DFT results

CuAgZnAl in P4mm; r²SCAN; plasma frequency 7.69 eV; root-mean-square Fermi velocity 12.9 ×10⁵ m/s; ρ·λ 11.2 ×10⁻¹⁶ Ω m²; minimum plasma frequency 7.27 eV; ħω_p (max) 7.89 eV; ρλ along the most favorable axis 10.8 ×10⁻¹⁶ Ω m²
zirconium nickel aluminum antimonide (Zr2Ni2AlSb) in I-42d; r²SCAN; formation energy per atom -0.77 eV/atom
aluminum niobium vanadium oxide (AlNbVO6) in P4_2nm; r²SCAN+U; Al 3p electron count per atom (filled states) 0.6; Al 3p-band center vs. VBM (occupied states) -4.93 eV; Nb 4d electron count per atom (filled states) 2.4; Nb 4d-band center vs. VBM (occupied states) -4.70 eV; V 3d electron count per atom (filled states) 2.9; V 3d-band center vs. VBM (occupied states) -3.12 eV
strontium hafnium nitride (SrHf3N4) in P6_3/mmc; r²SCAN; formation energy per atom -1.76 eV/atom
cerium cobalt carbide (CeCoC2) in Cc; r²SCAN; plasma frequency 1.09 eV; root-mean-square Fermi velocity 0.95 ×10⁵ m/s; ρ·λ 47.3 ×10⁻¹⁶ Ω m²; minimum plasma frequency 0.95 eV; ħω_p (max) 1.20 eV; ρλ along the most favorable axis 38.0 ×10⁻¹⁶ Ω m²
yttrium magnesium boride (YMgB) in Cmcm; r²SCAN; electric field gradient (EFG) Vzz at yttrium nuclei 5.42 ×10²¹ V/m²; yttrium electric field gradient (EFG) asymmetry parameter 0.28; electric field gradient (EFG) Vzz at magnesium nuclei -0.29 ×10²¹ V/m²; magnesium electric field gradient (EFG) asymmetry parameter 0.26; Mg quadrupolar coupling magnitude 1.37 MHz; frequency of the uppermost Mg NQR line 0.407 MHz
TaW4Cr in P4/mmm; r²SCAN; unscreened Drude plasma energy 6.47 eV; lowest of the three principal unscreened plasma energies 6.09 eV; solar energy absorption of an opaque layer 37 %; visible transmittance T_vis at a film thickness of 10 nm 17 %; spectral extent of optical hyperbolicity 0.00 eV; average interband dielectric loss factor ε″ over the 800–2500 nm band 34
cesium chromium oxide (CsCr3O8) in Pnma; r²SCAN+U; m*h,b 10 m_0
cobalt aluminum silicide (Co3AlSi5) in C2/c; r²SCAN; C46 -0.8 GPa
cesium potassium tungsten fluoride (CsK2WF6) in P2_1/c; r²SCAN+U; W–F nearest-neighbor distance 2.07 Å; K–F nearest-neighbor distance 2.60 Å; Cs–F nearest-neighbor distance 2.80 Å
intermetallic Ca8Mg2In in Imm2; r²SCAN; ratio of absorption cross-section to particle volume for a small sphere suspended in water at wavelengths of 400 to 700 nm 48 μm²/μm³; ratio of absorption cross-section to particle volume for a small sphere suspended in water at wavelengths of 700 to 1350 nm 6.4 μm²/μm³
strontium silver scandium fluoride (SrAgScF6) in P-31c; r²SCAN; modulus of rigidity 17.1 GPa; E-modulus 46.7 GPa; Poisson's ratio σ 0.36; density 4.00 g/cm³; incompressibility K 52.2 GPa; universal anisotropy index A^U 1.9
B2 Na3 O6 Sr1 in P-3m1; r²SCAN; ⟨μ_spin(O)⟩ including induced moments 0.17 μB
calcium oxide (CaO2) in Immm; r²SCAN; effective electron mass in the b direction 0.31 m_0; conduction-band effective mass along a 0.99 m_0; electron mass parallel to the c-axis 4.9 m_0
zirconium platinum arsenide (Zr3Pt3As4) in I-43d; r²SCAN; volume per atom 18.6 Å3/atom
AlICl6 in P21; HSE06; computed Eg 3.42 eV
intermetallic Sc2PtZn in P4/mmm; r²SCAN; C11 191 GPa; C12 59.5 GPa; C13 95.3 GPa; C33 160 GPa; C44 73.0 GPa; C66 32.2 GPa
Al3 B1 N4 in Cm; HSE06; computed Eg 5.29 eV
ScRhCuZn in I-4m2; r²SCAN; ε2 at 3 eV excluding the intraband (Drude) term 15; ε2 at 5 eV excluding the intraband (Drude) term 8.9
barium tungsten sulfide (BaWS4) in I4_1/a; r²SCAN+rVV10; DOS effective mass md* of the conduction band 3.1 m_0; NC (300 K) 1.4e+20 per cm³; splitting between the lowest and second-lowest conduction bands 0.00 eV; hole effective mass 1.7 m_0; hole DOS mass mdh 3.8 m_0; valence-band effective DOS at 300 K 1.8e+20 per cm³
intermetallic Y3Co2Ni in P4/mmm; r²SCAN; magnetic moment 0.19 μ_B/atom
RbCmSiS4 in Pnma; r²SCAN+rVV10; mean Rb Bader volume 28.1 Å3; Bader basin volume averaged over Cm sites 19.5 Å3; mean Si Bader volume 5.3 Å3; mean S Bader volume 31.2 Å3
calcium gold nitride (Ca2AuN) in Cmcm; r²SCAN; R at λ = 450 nm 46 %; R at λ = 550 nm 44 %; R at λ = 633 nm 45 %; R at λ = 650 nm 45 %
intermetallic Sc3NiPd2Sn3 in P-62m; r²SCAN; Sn 5s electron count per atom (filled states) 1.4; Sn 5s-band center vs. EF (occupied states) -8.10 eV; Sn 5p electron count per atom (filled states) 3.1; Sn 5p-band center vs. EF (occupied states) -3.35 eV
Cu2InBS4 in I-4; r²SCAN; mean Cu Bader volume 13.9 Å3; mean In Bader volume 17.6 Å3; mean B Bader volume 4.0 Å3; mean S Bader volume 22.6 Å3
yttrium chromium oxide (Y2CrO6) in C2/c; GW (G₀W₀@r²SCAN); computed Eg 3.75 eV
chromium titanium vanadium oxide (CrTiV2O6) in R3; r²SCAN+U; bulk-to-shear modulus ratio 2.44; longitudinal wave speed cL 8.29 km s⁻¹; transverse sound velocity 4.27 km s⁻¹; Debye sound velocity vD 4.78 km s⁻¹; T_Debye 658 K; theoretical minimum κL 2.0 W/(m K)
Ni2 O7 S1 in Pmn2_1; r²SCAN+U; C44 49.4 GPa; C55 17.5 GPa; C66 54.2 GPa
intermetallic Ba3AgAl4 in Pmmn; r²SCAN; mean Bader effective charge QB of Ba 1.16 e; mean Bader effective charge QB of Ag -1.36 e; mean Bader effective charge QB of Al -0.53 e
F2 La2 S1 Se1 in P4mm; r²SCAN; bulk-to-shear modulus ratio 2.17; longitudinal wave speed cL 5.03 km s⁻¹; transverse sound velocity 2.69 km s⁻¹; Debye sound velocity vD 3.00 km s⁻¹; T_Debye 330 K; theoretical minimum κL 0.79 W/(m K)
intermetallic Ba2Ag3InAl4 in P-4m2; r²SCAN; CIELAB lightness 80; a* (CIELAB colour) 3; CIE 1976 b* coordinate 8; C* (CIELAB color) 9
potassium rhodium neptunium sulfide (K2Rh2NpS6) in C2/m; r²SCAN; mean Bader effective charge QB of K 0.82 e; mean Bader effective charge QB of Rh 0.60 e; mean Bader effective charge QB of Np 1.97 e; mean Bader effective charge QB of S -0.80 e